DFT results

## trimanganese silicide [No. 225], Li_Si, substituted fraction x = 1/8
DFT-PBEsol results
remark: doubtful
ΔE_sub: 2.97 eV

## YSc4InN6 [P3m1], Ti substituting for Sc (site 3 of 4), 1 in 12
DFT-HSE06 results
ΔE_sub: 0.82 eV

## AgInSe2O8 [No. 12], S_O (site 2 of 3), substituted fraction x = 1/32
r2SCAN+D3(BJ) results
remark: doubtful: it includes the strain energy of another functional's geometry
ΔE_sub: 1.64 eV

## indium monosulfide [No. 58], Si_S, substituted fraction x = 1/16
DFT-HSE06 results
remark: doubtful: it includes the strain energy of another functional's geometry
ΔE_sub: 2.71 eV

## Pb3CdSSe3 [No. 1], Cu_Cd, substituted fraction x = 1/4
rev-vdW-DF2 results
remark: doubtful: it includes the strain energy of another functional's geometry
ΔE_sub: 1.69 eV

## Cu2HgSnS4 (copper mercury tin sulfide) [No. 121], Ag_Hg, substituted fraction x = 1/4
DFT-r2SCAN results
ΔE_sub: 0.06 eV

## intermetallic Pd9CuZn2 [No. 123], Al_Zn, substituted fraction x = 1/8
DFT-r2SCAN results
ΔE_sub: -1.13 eV

## magnesium orthosilicate [No. 36], W_Si, substituted fraction x = 1/10
DFT-PBEsol results
remark: doubtful: the run may have ended in a false, metastable or unconverged electronic or spin state
ΔE_sub: 4.00 eV

## chalcopyrite AgGaSe2 [I-42d], Ru substituting for Ga, 1 in 10
DFT-HSE06 results
remark: doubtful: it includes the strain energy of another functional's geometry
ΔE_sub: 2.77 eV

## lutetium pyrosilicate [No. 12], Se_O (site 3 of 3), substituted fraction x = 1/28
vdW-DF-cx results
remark: doubtful: it includes the strain energy of another functional's geometry
ΔE_sub: 5.10 eV

## bismuth tetroxide [No. 2], Ru_Bi (6-fold site), substituted fraction x = 1/12
DFT-HSE06 results
ΔE_sub: -0.38 eV

## chalcopyrite ZnGeP2 [I-42d], B substituting for Ge, 1 in 8
PET-OMat-S (machine-learned potential) results
ΔE_sub: 0.55 eV

## intermetallic Nb3Mo13 [No. 221], Re_Mo (site 3 of 4), substituted fraction x = 1/26
DFT-PBEsol results
ΔE_sub: -0.03 eV

## BaTa4O6 [P4/mmm], K substituting for Ba, 1 in 4
r2SCAN+rVV10+SOC results
ΔE_sub: 1.59 eV

## Ba2CuPoO6 [Fm-3m], P substituting for Po, 1 in 4
DFT-PBEsol results
ΔE_sub: -2.92 eV

## intermetallic Ba2MgAl7 [No. 115], Pb_Mg, substituted fraction x = 1/4
DFT-HSE06 results
ΔE_sub: 0.03 eV

## intermetallic Sc5Pt4Sn [No. 123], Hf_Sc (site 3 of 3), substituted fraction x = 1/20
DFT-PBEsol results
ΔE_sub: 0.69 eV

## Cr6AlP (chromium aluminum phosphide) [No. 200], Fe_Cr, substituted fraction x = 1/24
GAM results
ΔE_sub: 0.88 eV

## Ti3C2Si [No. 194], Sn_Si, substituted fraction x = 1/8
DFT-PBEsol results
ΔE_sub: 0.47 eV

## NaBa4B3N6 [Im-3m], C substituting for N, 1 in 12
MACE-MPA-0 (machine-learned potential) results
ΔE_sub: 3.01 eV

## LiFeSn2O6 (lithium iron tin oxide) [No. 15], Cd_Fe, substituted fraction x = 1/4
DFT-HSE06 results
remark: not the ground state; doubtful: it includes the strain energy of another functional's geometry
ΔE_sub: 3.90 eV

## diplatinum silicide [No. 157], Fe_Pt (11-fold site), substituted fraction x = 1/18
rev-vdW-DF2 results
remark: doubtful: it includes the strain energy of another functional's geometry
ΔE_sub: 0.75 eV

## intermetallic Pd5Al3 [No. 55], Au_Pd (next to 5 Al and 7 Pd), substituted fraction x = 1/20
r2SCAN+SOC results
remark: doubtful: it includes the strain energy of another functional's geometry
ΔE_sub: 0.73 eV

## In2Al3PAs4 [I-4m2], Sb substituting for As (site 1 of 2), 1 in 12
DFT-r2SCAN results
ΔE_sub: 0.76 eV